Computed values

At the SevenNet-0+D3(BJ) (machine-learned potential) level, Cd$_2$Mn$_2$SeTe$_3$ in Cm, no. 8 shows a lowest optical phonon frequency at Γ (imaginary shown as negative) of 28.23 cm⁻¹.